Computed values

compound; symmetry; case; method; remark; surface energy σ [J/m2]
rammelsbergite (NiAs2); Pnnm; (100) face, t_film = 7.0 Å; DFT (r2SCAN); doubtful: it includes the strain energy of another functional's geometry; 1.4